According to r2SCAN ΔSCF on r2SCAN+rVV10 geometries, a Se atom (in HSe, which has no bond to the surface; bonded to H; accepting 4 H bonds from N) of reacted H2Se (split into HSe (with no bond to the surface) and H (on N)) on β-Si3N4(0001) with 6.0 NH2 and 6.0 NH per nm² (coverage 0.67 per nm²) (remark: not checked against measurements; other products may be lower) has a core-level Se 3d5/2 binding-energy shift (relative to Se bonded to 2 H in gaseous H2Se) of -5.52 eV, an initial-state part of the Se 3d5/2 shift (relative to Se bonded to 2 H in gaseous H2Se) of -3.56 eV and a final-state (screening) part of the Se 3d5/2 shift (relative to Se bonded to 2 H in gaseous H2Se) of -1.96 eV.
At the PBEsol ΔSCF on r2SCAN+rVV10 geometries level, a surface Al atom (bonded to 3 O and Cl; 2.1 Å below the surface's top heavy atom; one of 7 alike) of chlorinated α-Al2O3(0001), with 5.1 terminal Cl and 5.1 bridging OH per nm² (remark: its lab check passed, but had no case like this; its calibration, in a metal, may not carry over) shows a core-level Al 2p3/2 binding energy (from the vacuum level, calibrated to one measured line) of 80.89 eV.
According to r2SCAN+rVV10, bilayer α-In2Se3 (tetrahedral sides facing away from each other) sliding from AbBcA BaCcB to AbBcA CbAaC stacking (out-of-plane pressure of 1 GPa, stacking labeled bottom to top, anions in uppercase) (remark: this method missed its lab check; a layer's own planes slip at some shifts, so it may keep its form only by symmetry) has a width of a shear domain wall (Frenkel-Kontorova model) of 2.83 nm.
According to r2SCAN+rVV10, Al0.67Sc0.33N in the flat-layer P6_3/mmc-type hexagonal structure (planarity imposed), 16.7% of cation sites occupied by Ga (+1% biaxial strain relative to the wurtzite phase's (0001) plane, one Al24Sc16Ga8N48 SQS cell) has an effective coordination number of N of 3.7 and a mean bond length of N of 1.936 Å.